PBE0-D3(BJ)/SMD//B3LYP-D4 run on Si-Ge bond oxidation by H2O2 + F⁻ (aqueous, SiGe cluster model SiH3-GeH3), 3 extra waters included explicitly, relative to the preassociated etchant at 1 M, multistep oxidation path (remark: this method missed its lab check; ωB97M-V's barriers for Ge and SiGe are far above those from measured etch rates) finished: activation free energy at 25 °C (largest rise from the reactants or any earlier minimum) = 91.0 kJ mol⁻¹, log10 of the Eyring rate constant per bond (s⁻¹) at 25 °C and 1 M preassociated etchant = -3.2
r2SCAN ΔSCF run on α-Al2O3, pair made of a gallium dopant on an aluminum site and a silicon dopant on an aluminum site, charge +1, atom: O with 1 Si at 1.75 Å, 2 Al at 1.90 to 2.00 Å and 1 Ga at 2.18 Å, 1.8 Å from the defect (remark: such values missed their lab check) finished: O 1s core-level binding energy shift from the defect-free crystal = 0.68 eV, O 1s initial-state CLS vs. defect-free bulk = 0.88 eV, final-state term of the O 1s CLS (referenced to the defect-free bulk) = -0.20 eV
ωB97M-V//ωB97X-D3(BJ) run on the gas-phase ligand exchange Nb(CH3)Cl4 + Al(CH3)3 → Nb(CH3)2Cl3 + Al(CH3)2Cl (remark: not checked against measurements) finished: ΔH_rxn at 298 K = -47.0 kJ mol⁻¹, Gibbs free energy of the products relative to the reactants at 100 °C and 1 bar = -47.8 kJ mol⁻¹, Gibbs free energy of the products relative to the reactants at 200 °C and 1 bar = -48.7 kJ mol⁻¹, Gibbs free energy of the products relative to the reactants at 300 °C and 1 bar = -49.7 kJ mol⁻¹, Gibbs free energy of the products relative to the reactants at 400 °C and 1 bar = -50.8 kJ mol⁻¹
r2SCAN+rVV10 run on NH2/NH-terminated amorphous Si3N4 (4.3 NH2/nm², 4.3 NH/nm²), band of the rock of NH2 bonded to Si (mixed with the motion of the slab's own bonds; Si-N stretch of NH2 bonded to Si; the lower in wavenumber of 2 such; 4 modes per cell) at the reacting site before the step N-H* + HfCl4 → N-HfCl3* + HCl, 1.2 nm² per periodic cell (remark: one small patch, and a learned potential made the glass) finished: relative contribution of the named vibration to the band = 49 %
HSE06 on r2SCAN geometries run on amorphous InGaZnO_x (In/Ga/Zn molar ratio 2/1/2), O atom (neighbours Zn at 1.98 Å (which has 4 O), Zn at 2.02 Å (5 O), In at 2.11 Å (6 O), In at 2.22 Å (6 O); 3.86 Å from the defect) at interstitial H (charge -1; as H on metal; nearest metals In at 1.8 Å, Zn at 1.9 Å, Ga at 2.7 Å, Zn at 2.8 Å and In at 3.6 Å) (remark: such values missed their lab check; a learned potential made the glass; usually not the lowest form at this charge; includes a lasting rearrangement of the glass) finished: C_Q (e²qQ/h) of ¹⁷O = 5.12 MHz, EFG tensor asymmetry = 0.43
r2SCAN+rVV10 run on Ge(100)-(2×1):Cl (one Cl on each dimer atom) with 3.1 Cl per nm² replaced by F, 1.28 nm² slab cell (remark: from a provisional projection) finished: initial mean ICOHP of intact Ge–Ge backbonds, surface Ge later bonded to 1 added F = -4.98 eV, final-state average ICOHP of the unbroken back bonds to Ge of surface Ge atoms having 1 added F neighbors = -5.09 eV
r2SCAN with semicore states run on amorphous InGaZnO4 (cooled at 3 K/ps), In atom (bonded to 6 O at 2.07 to 2.27 Å), defect-free, quenched sample 6 (remark: such values missed their lab check, which had only other elements; a learned potential made the glass; the sign means little, as η is near 1) finished: ¹¹⁵In quadrupolar coupling constant C_Q = -104 MHz
LDA run on wurtzite Zn0.67Mg0.33O with Al on 4.17% of the cation sites and compensating vacancies on 2.08% of the cation sites, stress-free, one quasi-random Zn29Mg16Al2O48 cell, uniform polarization reversal through the layered hexagonal structure finished: spontaneous polarisation along c, taken as half the switched charge = 84.1 μC/cm²